{"formula": "LaAg2Bi2", "sg": "Cmcm, no. 63", "case": "(111) surface", "xc": "r2SCAN+rVV10", "work function [eV]": 3.93}
{"formula": "Y3Tl", "sg": "P63/mmc", "case": "(0001) surface", "xc": "r²SCAN", "work function [eV]": 3.54}